crystal, system, functional, remark, E_seg vs. substitutional solute in bulk Ru (E_seg < 0: segregation favored) [eV]
Ar in hcp Ru at the symmetric tilt grain boundary with boundary plane (10-11) and rotation axis [1-210], "substituted for Ru where the boundary is most open, one solute atom per 0.66 nm² of grain boundary", r2SCAN, this method missed its lab check, -0.63